crystal; symmetry; method; remark; E_mix (ref. CaTe and PbTe, both Fm-3m) [meV atom⁻¹]
CaPbTe2; P4/mmm, No. 123; LAK; doubtful; 17.77